Formula, Symmetry, Case, Method, Result
SrSc2Se4 (101), Pnma, "top layer Se, then ScSe, from the bulk band edges", DFT-HSE06, IP 5.9 eV
RbTmO2, R-3m, self-trapped hole polaron, DFT-r2SCAN, energy gain of the trapped state over the delocalized state 0.49 eV; trap level above the valence band edge 1.35 eV; strain energy of the distorted lattice 0.86 eV
Zr3.75Y1.25Ge3, P63/mcm, configurationally random alloy, DFT-r2SCAN, ΔE_mix 53.3 meV atom⁻¹; alloy interaction parameter 0.455 eV per shared site; net spin moment m_s 0.00 μ_B/atom; volumetric mass density 6.64 g/cm³; volume expansion relative to Vegard's rule -0.6 %
ordered Mg0.25Zn0.75O (11-1), Cm, "top layer MgZnO2, then Zn2O2, from the bulk band edges", DFT-r2SCAN, electron affinity 3.8 eV